First-principles data

TiWCo3Al3 (R-3m) by DFT (PBEsol) => mean density of states in a window of roughly ±0.2 eV centred on EF 0.667 states/eV per atom, spin polarization near EF 27.94 %, largest single-site spin moment (m_max) 0.357 μB
WNbTe₄, two-dimensional crystal by rSCAN => mean density of states in a window of roughly ±0.2 eV centred on EF 0.336 states/eV per atom
BaSrTa₂O₆ (Imm2, #44), cell parameters taken from BaSrRu₂O₆ by DFT (PBEsol) => mean density of states in a window of roughly ±0.2 eV centred on EF 0.197 states/eV per atom
CoPdSi₂ (P4/mmm, #123) by r2SCAN meta-GGA => mean density of states in a window of roughly ±0.2 eV centred on EF 0.586 states/eV per atom, mean carrier speed at the Fermi energy 4.710 10⁵ m/s
Mo₂PS₂ (R3̄m, #166), 3 GPa by DFT-LDA => mean density of states in a window of roughly ±0.2 eV centred on EF 0.649 states/eV per atom
Ge₂VSbTe₅ (P3m1, #156), -0.8% (0001) biaxial strain by rev-vdW-DF2 => mean density of states in a window of roughly ±0.2 eV centred on EF 0.446 states/eV per atom, spin polarization near EF 90.70 %, largest single-site spin moment (m_max) 2.093 μB, E_strain 0.989 meV atom⁻¹, average in-plane stress (tensile positive) -0.667 GPa
CoAgAl (I4mm, #107), uniaxial [001] strain of +1.6% by DFT (PBE) (remark: doubtful) => mean density of states in a window of roughly ±0.2 eV centred on EF 0.500 states/eV per atom
TiW₂NbSi₄ (Pmm2, #25), under uniaxial strain of +2% in the [010] direction, other dimensions fixed by BLYP (remark: doubtful: it relaxed to a cell whose proportions differ from the given one's by over 8%) => mean density of states in a window of roughly ±0.2 eV centred on EF 0.587 states/eV per atom, E_strain 4.630 meV atom⁻¹, uniaxial stress (tension positive) 4.517 GPa
La₃YC (Pm3̄m, #221) by DFT (PBEsol) => mean density of states in a window of roughly ±0.2 eV centred on EF 1.621 states/eV per atom
Ti₃Ru₂Al₃ (Pmm2, #25), uniaxial [100] strain of +1.6% by r2SCAN meta-GGA => mean density of states in a window of roughly ±0.2 eV centred on EF 0.590 states/eV per atom, spin polarization near EF 2.68 %, largest single-site spin moment (m_max) 0.831 μB
orthorhombic nickel germanide, 6 GPa by DFT (PBE) => mean density of states in a window of roughly ±0.2 eV centred on EF 0.273 states/eV per atom
PtTe (R3̄m, #166), +1.5% (0001) biaxial strain, out-of-plane dimension fixed by rev-vdW-DF2 => mean density of states in a window of roughly ±0.2 eV centred on EF 0.492 states/eV per atom, mean carrier speed at the Fermi energy 7.515 10⁵ m/s, E_strain 6.567 meV atom⁻¹, average in-plane stress (tensile positive) 2.911 GPa